Simulation summary

crystal, case, method, remark, result
decomposition of adsorbed Si(CH3)(OC(CH3)(CHC(CH3)(O))) to adsorbed SiOC(CH3)(CHC(CH3)(O)) and adsorbed CH3 on Co(0001), -, rev-vdW-DF2, this method missed its lab check, activation barrier from the adsorbed reactant 1.76 eV
"CH2NH* -> CHNH* + H* on PtSi(011) with Si termination, in the b < a < c setting", -, optB88-vdW//rev-vdW-DF2, the same calculation in rev-vdW-DF2 missed its lab check, activation barrier from the adsorbed reactant 1.23 eV; energy of the transition state relative to the gas-phase reactant -0.77 eV
reaction MoH2(EtCp)* → MoH(EtCp)* + H* on Mo(110), -, RPBE//rev-vdW-DF2, the top lies below the separated reactants or products, activation barrier from the adsorbed reactant 0.41 eV
*PF3 → *PF2 + *F on NiSi2(111) (Si-terminated), -, RPBE//rev-vdW-DF2, "the reactant is unbound in this method, so this means little", activation barrier from the adsorbed reactant 0.86 eV
elementary step CH3C(CH2)CH2* → TMM* + H* on Ru(0001) (TMM = trimethylenemethane), tmm: trimethylenemethane, RPBE//rev-vdW-DF2, -, activation barrier from the adsorbed reactant 0.35 eV
reaction SiH3OCH(CH2N(CH3)2)(CH3)* → SiH2OCH(CH2N(CH3)2)(CH3)* + H* on Ni/Si-terminated NiSi(010) (axes b < a < c), -, rev-vdW-DF2, this method missed its lab check; it probably has a faster way to split, activation barrier from the adsorbed reactant 0.04 eV; energy of the transition state relative to the gas-phase reactant -1.58 eV
C2H5* → C2H4* + H* on the Si-terminated (10-11) surface of hexagonal MoSi2, -, rev-vdW-DF2, this method missed its lab check; the surface itself rearranges, activation barrier from the adsorbed reactant 1.30 eV
HF* → F* + H* on Co/Si-terminated CoSi(100), -, RPBE//rev-vdW-DF2, -, activation barrier from the adsorbed reactant 0.57 eV; energy of the transition state relative to the gas-phase reactant 0.54 eV
the reaction AlClI* → AlI* + Cl* on Al/Co-terminated CoAl(110), -, RPBE//rev-vdW-DF2, "a bond is so stretched that an adsorbate may be little more than its pieces; the barrier may be far too high, as the path may not begin at the reactant's lowest pose", activation barrier from the adsorbed reactant 0.92 eV
the reaction Rh(cod)(Cp)* → Rh(cyclo[CCHCHCHCH])(cod)* + H* on Rh(111) precovered with 5.1 O per nm², "1.57 nm² cell, cod: 1,5-cyclooctadiene", optB88-vdW//rev-vdW-DF2, "the same calculation in rev-vdW-DF2 missed its lab check on clean surfaces' barriers; the barrier may be too high, as the path starts above the reactants' lowest state", "activation barrier from the adsorbed reactant 0.56 eV; energy of the transition state less that on the clean surface, both relative to the gas 0.09 eV"
CH2CCHC* dissociation to CHCCHC* + H* on the IrAl(110) surface exposing both Al and Ir, -, r2SCAN+rVV10//rev-vdW-DF2, the same calculation in rev-vdW-DF2 missed its lab check, activation barrier from the adsorbed reactant 0.66 eV
*SiCl3F → *SiCl3 + *F on CoSi2(111) (Si-terminated), -, optB88-vdW//rev-vdW-DF2, the same calculation in rev-vdW-DF2 missed its lab check, activation barrier from the adsorbed reactant 1.30 eV; energy of the transition state relative to the gas-phase reactant 0.80 eV
reaction Al(iPr-amd)Cl* → AlCl* + iPr-amd* on Al-terminated θ-CuAl2(001), "iPr-amd: N,N'-diisopropylacetamidinate", optB88-vdW//rev-vdW-DF2, the same calculation in rev-vdW-DF2 missed its lab check, activation barrier from the adsorbed reactant 0.88 eV
*Al(C2H5)2Br → *Al(C2H5)2 + *Br on Al3Ta(110) (Al-terminated), -, rev-vdW-DF2, this method missed its lab check, activation barrier from the adsorbed reactant 0.40 eV; energy of the transition state relative to the gas-phase reactant -1.35 eV
the reaction SiF* → F* + Si* on Si-terminated IrSi(011) (axes b < a < c), -, rev-vdW-DF2, this method missed its lab check, activation barrier from the adsorbed reactant 0.60 eV
reaction Ir(EtCp)(cod)* → Ir(cod)* + (EtCp)* on Ir(111) precovered with 3.7 NH per nm², "1.61 nm² cell, cod: 1,5-cyclooctadiene", optB88-vdW//rev-vdW-DF2, the same calculation in rev-vdW-DF2 missed its lab check on clean surfaces' barriers; the search may have missed a lower arrangement of the layer; the saddle is mainly another motion than the bond's breaking, activation barrier from the adsorbed reactant 1.39 eV
surface reaction WHBr_ads → WBr_ads + H_ads on single-crystal W(110), -, RPBE//rev-vdW-DF2, -, activation barrier from the adsorbed reactant 0.38 eV
the reaction CpH* → (Cp)* + H* on Si-terminated NbSi2(10-12), -, RPBE//rev-vdW-DF2, the surface itself rearranges, activation barrier from the adsorbed reactant 0.87 eV; energy of the transition state relative to the gas-phase reactant 0.62 eV
acac* → CH3C(O)CC(CH3)O* + H* on Al/Ni-terminated NiAl(110), acac: acetylacetonate, r2SCAN+rVV10//rev-vdW-DF2, the same calculation in rev-vdW-DF2 missed its lab check, activation barrier from the adsorbed reactant 0.53 eV
decomposition of adsorbed Ti(NH2)(HF)F3 to adsorbed Ti(NH2)F3 and adsorbed HF on N/Ti-terminated TiN(100), -, RPBE//rev-vdW-DF2, freeing the products takes more than this barrier; a reactant or product has no intact minimum, activation barrier from the adsorbed reactant 0.04 eV
dissociation of adsorbed AlClI3 into adsorbed AlI3 and an adsorbed Cl atom on Al-terminated γ-TiAl(110), -, RPBE//rev-vdW-DF2, a bond is so stretched that an adsorbate may be little more than its pieces; the saddle has no imaginary mode on a rigid slab; a reactant or product has no intact minimum; further bonds break past the saddle, activation barrier from the adsorbed reactant 0.01 eV
reaction cyclo[CH(Si)CHCHCHCH]* → (Cp)* + Si* on Ni-terminated δ-Ni2Si(100) (axes b < a < c), -, r2SCAN+rVV10//rev-vdW-DF2, the same calculation in rev-vdW-DF2 missed its lab check, activation barrier from the adsorbed reactant 0.78 eV
*AlCl3F → *AlCl3 + *F on RuAl(100) (Al-terminated), -, r2SCAN+rVV10//rev-vdW-DF2, the same calculation in rev-vdW-DF2 missed its lab check, activation barrier from the adsorbed reactant 0.82 eV
*TaF2 → *TaF + *F on TaSi2(10-12) (Si-terminated), -, optB88-vdW//rev-vdW-DF2, the same calculation in rev-vdW-DF2 missed its lab check, activation barrier from the adsorbed reactant 0.19 eV
reaction Ti(CH3CH(CH3)O)3(CH3C(CH3)O)* → Ti(CH3CH(CH3)O)3* + CH3C(CH3)O* on Si-terminated C54-TiSi2(111), -, optB88-vdW//rev-vdW-DF2, the same calculation in rev-vdW-DF2 missed its lab check, activation barrier from the adsorbed reactant 0.76 eV
cyclo[CCCHCHCH]* → CCHCHCHC* on the Al/Sc-terminated (111) surface of Al3Sc, -, r2SCAN+rVV10//rev-vdW-DF2, the same calculation in rev-vdW-DF2 missed its lab check, activation barrier from the adsorbed reactant 1.21 eV
fragmentation of surface-bound CH2NH2 into surface-bound CH2 and NH2 on the (001) face of beta-Mo2N terminated by molybdenum and nitrogen, -, r2SCAN+rVV10//rev-vdW-DF2, the same calculation in rev-vdW-DF2 missed its lab check; the program warned about an electronic state, activation barrier from the adsorbed reactant 1.27 eV
*Al(CH3)ClF → *Al(CH3)Cl + *F on Al3Ti(110) (Al-terminated), -, r2SCAN+rVV10//rev-vdW-DF2, the same calculation in rev-vdW-DF2 missed its lab check, activation barrier from the adsorbed reactant 0.66 eV; energy of the transition state relative to the gas-phase reactant -1.33 eV
*CH3C → *CH2C + *H on Mo5Si3(110) (Si-terminated), -, RPBE//rev-vdW-DF2, -, activation barrier from the adsorbed reactant 0.62 eV
*MoOBr2 → *MoBr2 + *O on Mo3Si(110) (Si-terminated), -, optB88-vdW//rev-vdW-DF2, the same calculation in rev-vdW-DF2 missed its lab check, activation barrier from the adsorbed reactant 0.56 eV
the reaction (CH3)3CN* → CH3C(CH3)N* + CH3* on N-terminated ε-TaN(10-11), -, RPBE//rev-vdW-DF2, -, activation barrier from the adsorbed reactant 1.16 eV
dissociation of SiClI3* into SiClI2* and I* on the Si-terminated TiSi(210) surface (lattice parameters b < c < a), -, rev-vdW-DF2, this method missed its lab check; an adsorbate has partly split; it probably has a faster way to split, activation barrier from the adsorbed reactant 0.13 eV